r²SCAN+rVV10//rev-vdW-DF2 predicts that SiH2I2* → SiHI2* + H* on Si-terminated PtSi(011) (b < a < c) with 6.3 Cl nm⁻² preadsorbed (surface cell area 1.58 nm²) (remark: not checked against measurements; the surface itself rearranges) has a ΔE_rxn (species adsorbed separately) of 0.21 eV.
B3LYP-D4/C-PCM predicts that the aqueous cleavage of the Si-O bond of Si(C(CH3)3)(CH3)2-OSiH3 (a cluster model of a silylated oxide or low-k film) by OH⁻ (with 3 extra explicit water molecules and 1 M etchant, via an associative route) (remark: this method missed its lab check) has an increase in Gibbs energy at 25 °C across the pair of points setting the barrier in ωB97M-V of 110.0 kJ mol⁻¹.
r2SCAN meta-GGA gives the P6₃mc phase of InN with 2.78% of its indium atoms replaced by silicon (8.9×10²⁰ cm⁻³) (periodic dopants in charge state q = 0, undoped lattice parameters from r2SCAN, w/o SOC) (remark: not checked against measurements) an electron Fermi energy (EF − Ec) with the donors replaced by host atoms and their electrons compensated by jellium of 1.585 eV.
PW6B95-D3(BJ)//ωB97X-D3(BJ) predicts that the gas-phase oxidative addition Pt(CH3)2(cod) + H2S → PtH(CH3)2(cod)(SH) (cod: 1,5-cyclooctadiene) (remark: the same calculation in ωB97M-V missed its lab check on activation energies; part of the path wasn't followed, so the barrier may be higher) has a ΔH‡(298 K) relative to separated reactants on the singlet surface of 85.5 kJ mol⁻¹.
HSE06+D3(BJ) gives an O dangling bond (backed by one Al) with added H near the interface of amorphous Al2O3 on monolayer WSe2 (z = 1.0 Å into amorphous Al2O3, with z = 0 at interface 2) (remark: one site in one model; a lower structure may be missing; not checked against measurements) a binding energy of H relative to a free H atom (positive if bound), charge state 0 before and after binding of 5.29 eV.
r2SCAN meta-GGA predicts that TiSi2 (Fddd) (C54 structure, axes b < a < c, in hydrostatic tension) (remark: past the first instability in r2SCAN) has a min. Ti-Si distance at max. stress (neighbors defined at zero strain) of 2.75 angstrom, a maximum Ti–Si bond length at peak stress (bonds as defined in the unstrained crystal) of 3.20 angstrom, a shortest Si–Si bond length at peak stress among bonds present in the unstrained crystal of 2.66 angstrom and a d_max(Si–Si) at peak stress over the neighbour pairs of the undeformed lattice of 3.14 angstrom.
ωB97M-V//ωB97X-D3(BJ) predicts that the gas-phase protolysis MoHCp2(OH) + H2O → MoCp2(OH)2 + H2 (remark: this method missed its lab check on activation energies) has a ΔH‡(298 K) relative to separated reactants on the singlet surface of 190.7 kJ mol⁻¹.
DD-r²SCAN gives a defect pair of an O monovacancy and an O monovacancy (V(O)–V(O)) in m-hafnium oxide (at O sites with 4 Hf neighbors (average 2.20 Å) and 4 Hf neighbors (average 2.20 Å), spin moment 0 μB in the 0 charge state and 1 μB in the -1 charge state, with the 0 charge state in a metastable structure) (remark: such values missed their lab check) a Franck–Condon shift dFC in charge state 0, from the geometry of charge state -1 of 0.75 eV, a Huang–Rhys factor in charge state 0, starting from the geometry of charge state -1 of 22, an effective vibrational energy ħΩ of the charge 0 state along the 0/-1 configuration coordinate of 25 meV, a Franck–Condon shift dFC in charge state -1, from the geometry of charge state 0 of 0.71 eV, a Huang–Rhys factor in charge state -1, starting from the geometry of charge state 0 of 21 and an effective vibrational energy ħΩ of the charge -1 state along the 0/-1 configuration coordinate of 25 meV.
HSE06 hybrid DFT gives substitutional Ru (Ru(C)) in cubic C (carbon) (Fd-3m) (charge -1, spin 1/2, about C3v symmetry, nucleus: C with 4 C at 1.49 to 1.55 Å, 2.7 Å from the atom with the most spin, mean of 3 alike) a ¹³C Fermi contact term a of 14.1 MHz, a dipolar part of the ¹³C hyperfine interaction, (A∥ − A_iso)/2 of 1.33 MHz, a net unpaired spin inside the atomic Voronoi polyhedron of 0.019 electrons, a s-projected spin magnetization within the atom's PAW sphere of 0.002 electrons and a p contribution to the site's PAW-sphere spin magnetisation of 0.004 electrons.
r2SCAN meta-GGA gives an O atom (bonded to 4 Zn; 3.39 Å from the defect) at an O vacancy holding one H (charge -1; as H on metal; the missing O was bonded to 2 In and 2 Zn; nearest metals Zn at 2.1 Å, In at 2.2 Å, In at 2.3 Å, Zn at 2.8 Å and Zn at 3.0 Å) in amorphous In-Zn oxide (In:Zn = 1:3) (remark: not checked against measurements; a learned potential made the glass; it may ionize in a larger cell; metals trap two of the electrons, and in HSE06 such forms are almost never as stable as charge +1; without the cell's charged background, about 0.2 eV higher per unit of positive charge; with the core hole its sign may differ) an initial-state O 1s binding energy relative to the average for oxygen in the defect-free film of 0.23 eV and a ΔEB(O 1s, initial state) with respect to the same site in the defect-free cell of 0.15 eV.
HSE06 on r²SCAN geometries predicts that an In atom (with a share of the trapped electrons; neighbours O at 2.17, 2.29, 2.31 and 2.34 Å; nearest metal Ga at 2.60 Å; 3.25 Å from the defect) at interstitial H (charge -1; as a hydroxyl; nearest metals Ga at 2.4 Å, Ga at 2.5 Å, Ga at 2.6 Å, Ga at 2.6 Å and In at 2.8 Å) in In-Ga-O in the amorphous phase (In:Ga at. ratio 1:2) (remark: such values missed their lab check, which had only other elements; a learned potential made the glass; metals trap two of the electrons, and in HSE06 such forms are almost never as stable as charge +1; includes a lasting rearrangement of the glass) has a ¹¹⁵In quadrupolar coupling constant C_Q of -340 MHz and an asymmetry parameter η of the electric field gradient tensor of 0.83.
harmonic transition-state theory on r²SCAN+rVV10//rev-vdW-DF2 predicts that the reaction Ru(MeCp)2* → Ru(cyclo[C(CH2)CHCHCHCH])(MeCp)* + H* on Ru(0001) precovered with 7.5 NH per nm² (surface cell area 1.59 nm²) (remark: the same calculation in rev-vdW-DF2 missed its lab check on clean surfaces' barriers; the layer has a lower arrangement that the search missed; any barrier to entering the layer is left out; may be too fast, as any rise to the separated fragments isn't counted) has a base-10 logarithm of the reaction probability per incident gas molecule at 300 °C, if not blocked by the layer of -0.5.
r2SCAN meta-GGA predicts that a defect pair of a H interstitial defect and a Ge monovacancy (H(i)–V(Ge)) in quartz-type germanium dioxide (charge -3, C1 symmetry, atom: the defect's H, with 1 O as neighbours) has an on-site force constant along the stiffest axis (all other atoms fixed) of 16.9 eV/Å², an on-site IFC (intermediate axis, other atoms fixed) of 6.04 eV/Å², a self-force constant along the softest principal axis with the rest of the lattice frozen of 3.50 eV/Å² and a harmonic zero-point energy difference (H minus D) of 77 meV.
transition-state theory on r²SCAN+rVV10 predicts that the reaction Zn-O + NH3 → Zn-NH2 + H-O of one molecule with one Zn-O bond in amorphous-phase ZnSnO3 (one typical scissile bond of 2.1 Å, first coordination shell of the attacked Zn: 6 O, of the leaving O: 3 Zn, 1 Sn at 89°, 107° and 148° from the bond) (remark: not checked against measurements; a learned potential made the glass; other bonds change too; the search is unsure in glasses with a metal; includes the molecule's move from another atom, where it may react more easily; no tunnelling or back reaction) has a log10(k/s⁻¹) at 400 °C, with the molecule already next to the bond of 9.8 and a log10(k/s⁻¹) at 900 °C, with the molecule already next to the bond of 11.2.
r²SCAN+rVV10 gives Hf0.5Zr0.5O2 (polar orthorhombic, No. 29) doped with Al and Ta on 6.25% and 6.25% of the cation sites respectively ((001)-oriented film, ε = 0% (biaxial), one Hf14Zr14Al2Ta2O64 special quasirandom structure, monodomain, x1 along the long cell axis, x3 along P referenced to fluorite) a clamped-ion piezoelectric constant e33 of 0.60 C/m2, an internal-strain contribution to the piezoelectric constant e33 of -2.24 C/m2 and a C33 at fixed internal atomic coordinates of 450 GPa.
r²SCAN with HSE06 band edges gives a Pd interstitial defect (Pd(i)) in rhombohedral yttrium oxyfluoride (R-3m) (remark: a further charge may be stable; a lower state may be missing; the carriers may be the host's own; a charge may not be stable) a most positive thermodynamically stable charge state of 4 e.
HISS predicts that a Si dangling bond (backed by three N) with added H near the interface of Si3N4 on the polar faces of GaN (5.1 Å into the amorphous Si3N4 from interface 2, the N face, (000-1), of GaN against Si3N4) (remark: one site in one model; a lower structure may be missing; a form with H as a separate proton is probably lower; not checked against measurements) has a binding energy of H relative to a free H atom (positive if bound), charge state 0 before and after binding of 4.10 eV and a binding energy relative to an isolated H atom (positive if bound) with the Fermi level at the valence band maximum of GaN of 2.17 eV.
transition-state theory with Eckart tunneling on r²SCAN-D4//ωB97X-D3(BJ) predicts that the gas-phase ligand exchange Cu(P(CH3)3)(acac) + Al(CH3)3 → Cu(P(CH3)3)(CH3) + Al(acac)(CH3)2 (acac: acetylacetonate) (remark: not checked against measurements; a far lower saddle may exist; overstated, as the saddle lies below the reactants) has a log10 rate constant (cm3 molecule-1 s-1, 100 °C, high-P limit) of -13.0, a log10 rate constant (cm3 molecule-1 s-1, 200 °C, high-P limit) of -13.8, a log10 rate constant (cm3 molecule-1 s-1, 300 °C, high-P limit) of -14.2 and a log10 rate constant (cm3 molecule-1 s-1, 400 °C, high-P limit) of -14.5.
r²SCAN+rVV10 gives an adsorbed magnesium cluster of 2 atoms on clean TaC(100) (best structure from the search, no reaction with the substrate) (remark: this method missed its lab check) an island binding energy per atom with respect to well-separated adatoms (> 0 if bound) of 0.36 eV, a ΔE for detaching one adatom to infinite separation on the surface of 0.72 eV, an excess energy per atom relative to the bulk metal of 0.18 eV and a mean adsorption energy per atom relative to free atoms (positive = exothermic) of 1.64 eV.
HSE06 ΔSCF on r²SCAN geometries gives an O atom (neighbours Ga at 1.88 Å (which has 4 O), In at 2.09 Å (6 O), In at 2.28 Å (5 O)) in amorphous mixed oxide of indium, gallium and zinc in the atomic proportions 3:2:1 (sample 5, generated by quenching, no defect introduced) (remark: not checked against measurements; a learned potential made the glass) an O 1s BE shift vs. mean O BE of the defect-free film of -0.09 eV.
PBEsol (partly with r²SCAN force constants) + T-matrix and Boltzmann transport predicts that a B atom occupying an In lattice site (B(In)) in w-indium nitride (q = +1, S = 1/2, B relaxed off-site, no electron-phonon scattering, defect density 1e20 cm⁻³, RTA at 300 K) (remark: the same calculation in r2SCAN missed its lab check on dopants that give free carriers; the defect's scattering is probably a little low; leaves out scattering by the defect's spin or reorientation; from a small supercell, whose images affect the defect strongly; the host's gap nearly or wholly closes in this functional; sensitive to a small gap between the defect's levels) has a 50% accumulation frequency of the lattice thermal conductivity of 1.4 THz and a phonon mean free path Λ corresponding to a normalized cumulative thermal conductivity of 50% of 350 nm.
r²SCAN+rVV10 gives the etch step *Zr + *OH + HF(g) + H2O(g) → *Zr-F + H2O(g) + H2O(g) (HF turning OH into H2O, with H2O as the proton's relay) on hydroxylated monoclinic ZrO2(-111), with 2.3 terminal OH, 2.3 bridging OH and 2.3 H2O per nm² (1.33 nm² cell) (remark: not checked against measurements; no saddle was found; the barrier from the intact adsorbed state is unknown) an E_act (measured from the beginning of the reaction pathway) of 0.00 eV.
B2GP-PLYP-D3(BJ)//ωB97X-D3(BJ) predicts that the gas-phase dissociative ionization e⁻ + Ti(OMe)4(OMe2) → Ti(OMe)4 + Me2O⁺ + 2 e⁻ (remark: not checked against measurements) has a thermochemical reaction threshold ΔE(0 K) of 10.21 eV.
optB88-vdW//rev-vdW-DF2 gives the reaction Al(acac)Cl* → AlCl* + acac* on Al-terminated Ni2Al3(10-11) (acac: acetylacetonate) (remark: this method puts whole depositions too far uphill) a ΔE_rxn (species adsorbed separately) of 0.26 eV.